DFT results

When a Mn-for-Ru substitution (Mn_Ru) in Ru2Al3 (space group I4/mmm, No. 139) is calculated with optB86b-vdW on r2SCAN geometries (remark: not checked against measurements), the solution energy (against bulk Mn and bulk Ru) is 1.13 eV.

When Pd in an interstitial position (Pd_i) in Mo3Si (space group Pm-3n, No. 223) is calculated with optB86b-vdW on r2SCAN geometries (remark: not checked against measurements), the solution energy (against bulk Pd) is 5.68 eV.